DFT results

tetragonal Au1 C2 K1 (P4/mmm), (110)-oriented surface, 9.0 Å thick film
functional: HSE06 hybrid DFT
nearest-neighbor distance averaged over all atoms: 1.883 Å
slab thickness between the outermost nuclei: 6.119 Å
separation of the closest pair of atoms: 1.235 Å

tetragonal Au1 Cu1 (I41/amd), (001)-oriented surface, 12.0 Å thick film
functional: HSE06 hybrid DFT
remark: doubtful
density of electronic states g(E) within roughly 0.2 eV on either side of the Fermi level: 0.273 states/eV per atom

half-Heusler LiZnAs (F-43m), (110)-oriented surface, 12.5 Å thick film
functional: rev-vdW-DF2
calculated minimum direct band gap: 0.672 eV
measured: bulk LiZnAs (F-43m): band gap = 1.5 eV (direct)

monoclinic Br1 Mg1 Sb1 Se2 (C2/m), (110)-oriented surface, 11.3 Å thick film
functional: HSE06 hybrid DFT
CBM depth below vacuum: 3.9 eV